Formula; System; Theory; Remark; Result
amorphous In-Zn-O with In:Zn = 2:1; "O atom (neighbours In at 2.10 Å (which has 5 O), In at 2.15 Å (3 O), In at 2.20 Å (6 O); 3.15 Å from the defect) at an O vacancy (charge 0; the missing O was bonded to 3 In; nearest metals In at 1.6 Å, In at 2.0 Å, In at 2.4 Å, Zn at 3.1 Å and In at 3.5 Å), 1 eV broadening applied, energy calibrant: measured ZnO peak"; r2SCAN with a full core hole; "such values missed their lab check; a learned potential made the glass"; "X-ray absorption onset E_onset at the O K edge (0.25 Mb criterion) 530.90 eV; spectral centroid Ec of the oxygen K-edge absorption in the range 528 to 548 eV 537.99 eV; position of the 1st of 3 absorption peaks at the O K edge 532.6 eV; O K-edge absorption peak energy (2nd of 3 peaks) 537.2 eV; E_peak (O K-edge absorption, peak 3 of 3) 542.4 eV"
amorphous InGaZnO4 with a low mass density of 5.53 g cm⁻³; O atom (neighbours Ga at 1.83 Å (which has 4 O), Ga at 1.86 Å (4 O), In at 2.25 Å (6 O)), quenched sample no. 5, free of defects, convolved with a 1 eV broadening function, energies calibrated on the observed peak of ZnO; LAK with a full core hole on r2SCAN geometries; "such values missed their lab check; a learned potential made the glass"; "X-ray absorption onset E_onset at the O K edge (0.25 Mb criterion) 532.30 eV; spectral centroid Ec of the oxygen K-edge absorption in the range 528 to 548 eV 538.64 eV; position of the 1st of 4 absorption peaks at the O K edge 534.6 eV; O K-edge absorption peak energy (2nd of 4 peaks) 538.9 eV; E_peak (O K-edge absorption, peak 3 of 4) 541.9 eV; O K-edge XAS peak position (4th of 4 peaks) 544.1 eV"
amorphous Ga-Zn-O with Ga:Zn = 1:1; O atom (neighbours Ga at 1.87 Å (which has 5 O), Zn at 1.94 Å (4 O), Ga at 2.07 Å (5 O), Zn at 2.21 Å (5 O)), quenched sample no. 8, free of defects, convolved with a 1 eV broadening function, energies calibrated on the observed peak of ZnO; LAK with a full core hole on r2SCAN geometries; "such values missed their lab check; a learned potential made the glass"; "X-ray absorption onset E_onset at the O K edge (0.25 Mb criterion) 532.23 eV; spectral centroid Ec of the oxygen K-edge absorption in the range 528 to 548 eV 539.08 eV; position of the 1st of 3 absorption peaks at the O K edge 534.3 eV; O K-edge absorption peak energy (2nd of 3 peaks) 538.4 eV; E_peak (O K-edge absorption, peak 3 of 3) 542.0 eV"
a-In–Ga–Zn–O with cation ratio In:Ga:Zn = 2:3:1; "O atom (of a hydroxyl; neighbours Ga at 1.86 Å (which has 4 O), In at 2.11 Å (6 O); H at 1.023 Å; 1.02 Å from the defect) at interstitial H (charge +1; as a hydroxyl; nearest metals Ga at 2.3 Å, In at 2.6 Å, In at 2.7 Å, In at 2.9 Å and In at 2.9 Å), 1 eV broadening applied, energy calibrant: measured ZnO peak"; LAK with a full core hole on r2SCAN geometries; "such values missed their lab check; a learned potential made the glass"; "X-ray absorption onset E_onset at the O K edge (0.25 Mb criterion) 533.35 eV; spectral centroid Ec of the oxygen K-edge absorption in the range 528 to 548 eV 539.78 eV; position of the 1st of 3 absorption peaks at the O K edge 534.5 eV; O K-edge absorption peak energy (2nd of 3 peaks) 537.2 eV; E_peak (O K-edge absorption, peak 3 of 3) 540.3 eV"
amorphous In-Zn oxide (In:Zn = 1:2); O atom (neighbours Zn at 1.93 Å (which has 5 O), Zn at 1.97 Å (4 O), Zn at 1.98 Å (4 O), Zn at 1.98 Å (4 O)), defect-free, quenched sample 3, 1 eV broadening, energy scale calibrated to ZnO's measured peak; r2SCAN with half a core hole; "such values missed their lab check; a learned potential made the glass"; "X-ray absorption onset E_onset at the O K edge (0.25 Mb criterion) 531.92 eV; spectral centroid Ec of the oxygen K-edge absorption in the range 528 to 548 eV 539.37 eV; position of the 1st of 4 absorption peaks at the O K edge 537.0 eV; O K-edge absorption peak energy (2nd of 4 peaks) 542.2 eV; E_peak (O K-edge absorption, peak 3 of 4) 544.1 eV; O K-edge XAS peak position (4th of 4 peaks) 546.2 eV"
amorphous In-Zn-O with In:Zn = 5:1; O atom (neighbours In at 2.06 Å (which has 5 O), In at 2.10 Å (5 O), In at 2.15 Å (6 O)), quenched sample no. 3, free of defects, convolved with a 1 eV broadening function, energies calibrated on the observed peak of ZnO; r2SCAN with half a core hole; "such values missed their lab check; a learned potential made the glass"; "X-ray absorption onset E_onset at the O K edge (0.25 Mb criterion) 530.77 eV; spectral centroid Ec of the oxygen K-edge absorption in the range 528 to 548 eV 538.32 eV; position of the 1st of 3 absorption peaks at the O K edge 533.1 eV; O K-edge absorption peak energy (2nd of 3 peaks) 537.8 eV; E_peak (O K-edge absorption, peak 3 of 3) 541.1 eV"
a-In–Ga–Zn–O with cation ratio In:Ga:Zn = 3:2:1; O atom (neighbours In at 2.10 Å (which has 6 O), Ga at 2.13 Å (5 O), In at 2.17 Å (6 O), In at 2.18 Å (5 O)), quenched sample no. 3, free of defects, convolved with a 1 eV broadening function, energies calibrated on the observed peak of ZnO; LAK with a full core hole on r2SCAN geometries; "such values missed their lab check; a learned potential made the glass"; "X-ray absorption onset E_onset at the O K edge (0.25 Mb criterion) 531.77 eV; spectral centroid Ec of the oxygen K-edge absorption in the range 528 to 548 eV 538.20 eV; position of the 1st of 3 absorption peaks at the O K edge 533.5 eV; O K-edge absorption peak energy (2nd of 3 peaks) 538.3 eV; E_peak (O K-edge absorption, peak 3 of 3) 540.3 eV"
amorphous In-Ga oxide (In:Ga = 2:1); "O atom (neighbours In at 2.19 Å (which has 6 O), In at 2.20 Å (5 O), In at 2.25 Å (6 O), In at 2.30 Å (6 O); 2.02 Å from the defect) at an O vacancy (charge +2; the missing O was bonded to 2 In and 2 Ga; nearest metals Ga at 2.3 Å, Ga at 2.3 Å, In at 2.4 Å, In at 2.4 Å and In at 3.6 Å), 1 eV broadening, energy scale calibrated to ZnO's measured peak"; r2SCAN with a full core hole; "such values missed their lab check; a learned potential made the glass"; "X-ray absorption onset E_onset at the O K edge (0.25 Mb criterion) 531.35 eV; spectral centroid Ec of the oxygen K-edge absorption in the range 528 to 548 eV 537.92 eV; position of the 1st of 2 absorption peaks at the O K edge 533.2 eV; O K-edge absorption peak energy (2nd of 2 peaks) 537.9 eV"
a-In–Ga–Zn–O with cation ratio In:Ga:Zn = 2:1:3; "O atom (neighbours Zn at 1.93 Å (which has 4 O), Zn at 2.01 Å (3 O), Ga at 2.02 Å (4 O), Zn at 2.02 Å (4 O); 2.64 Å from the defect) at an O vacancy (charge 0; the missing O was bonded to 2 In, 1 Ga and 1 Zn; nearest metals In at 1.7 Å, Zn at 1.9 Å, Ga at 2.1 Å, In at 2.7 Å and Zn at 3.7 Å), 1 eV broadening applied, energy calibrant: measured ZnO peak"; r2SCAN with half a core hole; "such values missed their lab check; a learned potential made the glass"; "X-ray absorption onset E_onset at the O K edge (0.25 Mb criterion) 531.12 eV; spectral centroid Ec of the oxygen K-edge absorption in the range 528 to 548 eV 538.98 eV; position of the 1st of 2 absorption peaks at the O K edge 536.4 eV; O K-edge absorption peak energy (2nd of 2 peaks) 540.6 eV"
a-In–Ga–Zn–O with cation ratio In:Ga:Zn = 1:4:1; "O atom (neighbours Ga at 1.90 Å (which has 4 O), Ga at 1.93 Å (5 O), Ga at 2.01 Å (5 O), Zn at 2.05 Å (4 O); 2.34 Å from the defect) at an O vacancy (charge 0; the missing O was bonded to 1 In, 1 Ga and 2 Zn; nearest metals Zn at 1.7 Å, In at 1.7 Å, Zn at 1.8 Å, Ga at 2.4 Å and Ga at 3.6 Å), 1 eV broadening applied, energy calibrant: measured ZnO peak"; LAK with a full core hole on r2SCAN geometries; "such values missed their lab check; a learned potential made the glass"; "X-ray absorption onset E_onset at the O K edge (0.25 Mb criterion) 532.97 eV; spectral centroid Ec of the oxygen K-edge absorption in the range 528 to 548 eV 539.24 eV; position of the 1st of 3 absorption peaks at the O K edge 534.8 eV; O K-edge absorption peak energy (2nd of 3 peaks) 541.9 eV; E_peak (O K-edge absorption, peak 3 of 3) 544.6 eV"
amorphous In-Ga-Zn oxide (In:Ga:Zn = 2:1:2); O atom (neighbours Ga at 1.84 Å (which has 4 O), Ga at 1.85 Å (4 O), Zn at 1.98 Å (4 O)), defect-free, quenched sample 7, 1 eV broadening, energy scale calibrated to ZnO's measured peak; r2SCAN with a full core hole; "such values missed their lab check; a learned potential made the glass"; "X-ray absorption onset E_onset at the O K edge (0.25 Mb criterion) 532.71 eV; spectral centroid Ec of the oxygen K-edge absorption in the range 528 to 548 eV 538.63 eV; O K-edge NEXAFS peak energy (sole peak) 535.5 eV"
amorphous Ga-Zn-O with Ga:Zn = 5:1; "O atom (of a hydroxyl; neighbours Ga at 1.90 Å (which has 4 O), Zn at 1.97 Å (4 O); H at 1.032 Å; 1.03 Å from the defect) at interstitial H (charge +1; as a hydroxyl; nearest metals Ga at 2.3 Å, Zn at 2.3 Å, Ga at 2.7 Å, Ga at 3.0 Å and Ga at 3.6 Å), 1 eV broadening applied, energy calibrant: measured ZnO peak"; r2SCAN with a full core hole; "such values missed their lab check; a learned potential made the glass"; "X-ray absorption onset E_onset at the O K edge (0.25 Mb criterion) 533.43 eV; spectral centroid Ec of the oxygen K-edge absorption in the range 528 to 548 eV 539.72 eV; position of the 1st of 3 absorption peaks at the O K edge 535.3 eV; O K-edge absorption peak energy (2nd of 3 peaks) 540.4 eV; E_peak (O K-edge absorption, peak 3 of 3) 546.2 eV"
amorphous Ga-Zn-O with Ga:Zn = 2:1; O atom (neighbours Ga at 1.81 Å (which has 4 O), Ga at 1.84 Å (4 O), Zn at 2.04 Å (4 O)), quenched sample no. 1, free of defects, convolved with a 1 eV broadening function, energies calibrated on the observed peak of ZnO; LAK with a full core hole on r2SCAN geometries; "such values missed their lab check; a learned potential made the glass"; "X-ray absorption onset E_onset at the O K edge (0.25 Mb criterion) 532.69 eV; spectral centroid Ec of the oxygen K-edge absorption in the range 528 to 548 eV 538.67 eV; position of the 1st of 3 absorption peaks at the O K edge 535.0 eV; O K-edge absorption peak energy (2nd of 3 peaks) 539.0 eV; E_peak (O K-edge absorption, peak 3 of 3) 543.8 eV"
glassy Ga2O3; O atom (neighbours Ga at 1.82 Å (which has 4 O), Ga at 1.87 Å (4 O), Ga at 2.11 Å (6 O)), quenched sample no. 5, free of defects, convolved with a 1 eV broadening function, energies calibrated on the observed peak of ZnO; LAK with a full core hole on r2SCAN geometries; "such values missed their lab check; a learned potential made the glass"; "X-ray absorption onset E_onset at the O K edge (0.25 Mb criterion) 532.30 eV; spectral centroid Ec of the oxygen K-edge absorption in the range 528 to 548 eV 538.66 eV; position of the 1st of 3 absorption peaks at the O K edge 534.1 eV; O K-edge absorption peak energy (2nd of 3 peaks) 538.9 eV; E_peak (O K-edge absorption, peak 3 of 3) 541.1 eV"
amorphous In-Ga-O with In:Ga = 1:5; O atom (neighbours Ga at 1.89 Å (which has 5 O), Ga at 1.93 Å (5 O), In at 2.05 Å (5 O)), defect-free melt-quenched model 3, after rearrangement to a lower-energy configuration, 1 eV broadening, energies calibrated against the measured peak of ZnO; LAK with a full core hole on r2SCAN geometries; "such values missed their lab check; a learned potential made the glass"; "X-ray absorption onset E_onset at the O K edge (0.25 Mb criterion) 532.24 eV; spectral centroid Ec of the oxygen K-edge absorption in the range 528 to 548 eV 539.15 eV; position of the 1st of 3 absorption peaks at the O K edge 534.2 eV; O K-edge absorption peak energy (2nd of 3 peaks) 539.2 eV; E_peak (O K-edge absorption, peak 3 of 3) 542.4 eV"
a-In–Ga–Zn–O with cation ratio In:Ga:Zn = 1:2:1; O atom (neighbours Zn at 1.99 Å (which has 4 O), In at 2.16 Å (6 O), Ga at 2.18 Å (5 O), In at 2.23 Å (6 O)), quenched sample no. 5, free of defects, convolved with a 1 eV broadening function, energies calibrated on the observed peak of ZnO; r2SCAN with half a core hole; "such values missed their lab check; a learned potential made the glass"; "X-ray absorption onset E_onset at the O K edge (0.25 Mb criterion) 531.66 eV; spectral centroid Ec of the oxygen K-edge absorption in the range 528 to 548 eV 538.37 eV; position of the 1st of 3 absorption peaks at the O K edge 534.1 eV; O K-edge absorption peak energy (2nd of 3 peaks) 538.5 eV; E_peak (O K-edge absorption, peak 3 of 3) 539.8 eV"
amorphous Ga-Zn-O with Ga:Zn = 1:2; O atom (neighbours Zn at 1.94 Å (which has 4 O), Zn at 1.95 Å (4 O), Zn at 1.96 Å (4 O), Zn at 2.10 Å (5 O)), quenched sample no. 3, free of defects, convolved with a 1 eV broadening function, energies calibrated on the observed peak of ZnO; LAK with a full core hole on r2SCAN geometries; "such values missed their lab check; a learned potential made the glass"; "X-ray absorption onset E_onset at the O K edge (0.25 Mb criterion) 531.96 eV; spectral centroid Ec of the oxygen K-edge absorption in the range 528 to 548 eV 538.50 eV; position of the 1st of 2 absorption peaks at the O K edge 536.8 eV; O K-edge absorption peak energy (2nd of 2 peaks) 545.9 eV"
amorphous In-Ga-Zn oxide (In:Ga:Zn = 3:1:1); O atom (neighbours In at 1.99 Å (which has 4 O), In at 2.12 Å (5 O), In at 2.13 Å (6 O)), defect-free, quenched sample 6, 1 eV broadening, energy scale calibrated to ZnO's measured peak; LAK with a full core hole on r2SCAN geometries; "such values missed their lab check; a learned potential made the glass"; "X-ray absorption onset E_onset at the O K edge (0.25 Mb criterion) 531.11 eV; spectral centroid Ec of the oxygen K-edge absorption in the range 528 to 548 eV 538.33 eV; position of the 1st of 3 absorption peaks at the O K edge 533.8 eV; O K-edge absorption peak energy (2nd of 3 peaks) 537.8 eV; E_peak (O K-edge absorption, peak 3 of 3) 545.4 eV"
amorphous In-Ga-Zn oxide (In:Ga:Zn = 5:1:6); "O atom (of a hydroxyl; neighbours In at 2.23 Å (which has 6 O), In at 2.30 Å (6 O), In at 2.48 Å (6 O); H at 0.974 Å; 0.97 Å from the defect) at interstitial H (charge +1; as a hydroxyl; nearest metals In at 2.6 Å, Zn at 2.7 Å, In at 2.8 Å, In at 2.8 Å and Ga at 2.9 Å), 1 eV broadening, energy scale calibrated to ZnO's measured peak"; LAK with a full core hole on r2SCAN geometries; "such values missed their lab check; a learned potential made the glass"; "X-ray absorption onset E_onset at the O K edge (0.25 Mb criterion) 533.43 eV; spectral centroid Ec of the oxygen K-edge absorption in the range 528 to 548 eV 538.97 eV; position of the 1st of 2 absorption peaks at the O K edge 535.6 eV; O K-edge absorption peak energy (2nd of 2 peaks) 538.7 eV"
amorphous In-Ga-O with In:Ga = 1:1; "O atom (neighbours Ga at 1.85 Å (which has 4 O), In at 2.10 Å (5 O), In at 2.18 Å (6 O); 3.98 Å from the defect) at an O vacancy (charge +2; the missing O was bonded to 3 Ga; nearest metals Ga at 2.0 Å, Ga at 2.2 Å, Ga at 2.3 Å, Ga at 3.2 Å and In at 3.5 Å), 1 eV broadening applied, energy calibrant: measured ZnO peak"; LAK with a full core hole on r2SCAN geometries; "such values missed their lab check; a learned potential made the glass"; "X-ray absorption onset E_onset at the O K edge (0.25 Mb criterion) 531.44 eV; spectral centroid Ec of the oxygen K-edge absorption in the range 528 to 548 eV 538.32 eV; position of the 1st of 3 absorption peaks at the O K edge 532.8 eV; O K-edge absorption peak energy (2nd of 3 peaks) 537.4 eV; E_peak (O K-edge absorption, peak 3 of 3) 544.2 eV"